Computed values

compound; symmetry; case; functional; remark; result
Rh; Fm3̄m, no. 225; unsupported (100) film with a thickness of 1.14 nm, made, 6 atomic layers, with 6.9 N atoms/nm² adsorbed in an ordered layer on the top face; RPBE on rescaled r²SCAN geometries; not checked against measurements; surface binding energy per adsorbed N atom with respect to ½ N₂ (negative if favourable, not ZPE-corrected) -0.11 eV
reaction RuCp2* + H* → Ru(Cp)* + CpH* on Ru(10-15); -; -; harmonic transition-state theory on r²SCAN+rVV10//rev-vdW-DF2; "the same calculation in rev-vdW-DF2 missed its lab check on barriers; only an estimate, as no saddle converged"; "log10(k_f/s⁻¹) at 200 °C, per site at unit coverages -2.7; log10(k_f/s⁻¹) at 300 °C, per site at unit coverages 0.1; log10(k_f/s⁻¹) at 400 °C, per site at unit coverages 2.2; log10 of the reverse rate constant in s⁻¹ at 300 °C, per site at unit coverages -9.2"
gaseous NiF(dmamp); -; name: (1-dimethylamino-2-methyl-2-propoxo)fluoronickel; ωB97X-D3(BJ); -; "Hirshfeld charge on Ni 0.39 e; Hirshfeld charge on F -0.38 e; Hirshfeld charge on the 1-dimethylamino-2-methyl-2-propoxo ligand -0.01 e; Hirshfeld ρ_s(Ni) 1.65; Hirshfeld ρ_s(F) 0.08; Hirshfeld spin population on the 1-dimethylamino-2-methyl-2-propoxo ligand 0.27"
a-InGaZnO₄; -; O atom (bonded to 2 In and 1 Ga at 1.79 to 2.17 Å), defect-free, quenched sample 4; r²SCAN with semicore states; "such values missed their lab check; a learned potential made the glass"; C_Q(¹⁷O) 3.73 MHz
chlorine adatom on oxygen-precovered iridium (111) (5.8 × 10¹⁴ O atoms/cm²); -; 1.03 nm² cell; rev-vdW-DF2; -; "q_Bader(ads) -0.34 e; adsorption-induced work function change 0.20 eV; upper end of the adsorbate's harmonic vibrational spectrum 303 1/cm"
wurtzite AlN; -; Cd at the Al position (CdAl), net spin 1 μB at charge 0 and 0 μB at charge -1; DD-r²SCAN; such values missed their lab check; "E_em for electron capture at q = 0 (vertical, if radiative) 4.48 eV; vertical photoionisation energy for electron release from charge state -1 5.78 eV; photon energy of vertical emission on hole capture at charge -1, if radiative 0.86 eV; Franck-Condon photoionization energy for hole release from charge 0 2.17 eV"
third transition state in the aqueous cleavage of the Si-N bond of Si(OH)3-NH2 (a cluster model of silicon nitride) by water (helped by ethylenediamine); -; "3 further explicit waters, etchant at 1 mol/L, associative path; at this point: Si-N breaks"; ωB97M-V/SMD//B3LYP-D4; -; "WBI(Si–N_leaving) 0.21; central Si atomic charge (IAO) 1.87 e; leaving N atom charge (IAO) -0.80 e"
beta-Si₃N₄; -; interstitial Si (Siᵢ), net spin 1 μB at charge +1 and 0 μB at charge 0; r²SCAN; "the spin is unsure; such barriers missed their lab check, and real ones can be far lower"; "classical barrier for electron capture at charge state +1 (configuration-coordinate diagram) 1.44 eV; Marcus activation energy for electron capture by the defect in charge state +1 0.30 eV; classical barrier for hole capture at charge state 0 (configuration-coordinate diagram) 1.97 eV; ΔE_b for h⁺ capture (Marcus), initial charge state 0 1.06 eV"
gas-phase ion-pair process e⁻ + SiCl(SH) → SiCl⁺ + SH⁻ + e⁻; -; -; CCSD(T)//ωB97X-D3(BJ); not checked against measurements; thermodynamic threshold energy at 0 K 8.67 eV
initially bare Si0.5Ge0.5(100), with buckled dimers (p(2×2)), after adsorbing 9.8 Br per nm²; -; reaction Br(g) → Br(surface), 1.23 nm² cell; r²SCAN+rVV10; "this method missed its lab check on metals; a rebuilt layer, which a real surface needn't reach; one random arrangement of the alloy"; average reaction energy from zero to this coverage -2.91 eV
Cu; Fm3̄m, no. 225; (111) intrinsic stacking fault, under 3% compressive strain along the plane's normal, counting the work against that constant stress; RPBE on r²SCAN geometries; not checked against measurements; fault energy per unit area 52.2 mJ/m²
gas-phase electron-impact dissociative ionization e + CuCl(C₂H₄) → Cu(C₂H₄)⁺ + Cl + 2e; -; -; ωB97M-V//ωB97X-D3(BJ); not checked against measurements; thermodynamic threshold energy at 0 K 10.95 eV
Al₂O₃; R3̄c, no. 167; corundum-type structure, in compression along [10-10], other stresses relaxed; HSE06 on r²SCAN geometries; "not checked against measurements; in r2SCAN an instability sets in before the peak"; theoretical compressive strength estimated at the r2SCAN peak-stress strain 194.0 GPa
6-layer WS₂ with AbA BcB AbA BcB AbA BcB stacking; -; sites lettered from the bottom, anions in capitals; r²SCAN+rVV10; not checked against measurements; "fraction of the VBM probability density in layer 6 from the bottom 3 %; energy of the conduction band bottom at 0.53 of the Γ-to-K line with the top-side vacuum level set to zero -4.098 eV; layer 1 contribution to the CBM (layers counted from the bottom) 6 %; layer 2 contribution to the CBM (layers counted from the bottom) 15 %; layer 3 contribution to the CBM (layers counted from the bottom) 30 %; layer 4 contribution to the CBM (layers counted from the bottom) 23 %"
Yb in place of Al at the 180° domain wall on (10-10) in wurtzite AlN; -; the zigzag inversion boundary IDB*, charge 0, one defect per 185 Å² of wall; HSE06 on r²SCAN+rVV10 geometries; not checked against measurements; "defect–wall interaction energy, with attraction counted as positive 0.071 eV; magnitude of ΔE between the domains on either side of the wall 0.000 eV"
[VOCl₂(OH)(H₂O)₂](aq) ⇌ [VO₂Cl₂]⁻(aq) + 2 H₂O + H⁺(aq); -; -; r²SCAN-D4/SMD//B3LYP-D4 with 12 explicit outer waters; "the same calculation in ωB97M-V/SMD missed its lab check; the method's mean absolute error on like measurements is 2.6 log units; a species may have a lower form"; pK_a at 25 °C -1.3